Simulation summary

* a-InGaZnO4 (low density, 4.75 g/cc), O atom (of a hydroxyl; neighbours Zn at 2.00 Å (which has 4 O), In at 2.33 Å (5 O), In at 2.48 Å (4 O); H at 0.971 Å; 0.97 Å from the defect) at interstitial H (charge -1; as a hydroxyl; nearest metals Zn at 2.5 Å, In at 2.8 Å, Ga at 2.9 Å, In at 2.9 Å and Ga at 3.5 Å): LAK on r²SCAN geometries (remark: such values missed their lab check; a learned potential made the glass; it may ionize in a larger cell; metals trap two of the electrons, and in HSE06 such forms are almost never as stable as charge +1; includes a lasting rearrangement of the glass) electric quadrupole coupling constant C_Q of the O-17 nucleus -6.62 MHz, quadrupole asymmetry parameter η 0.22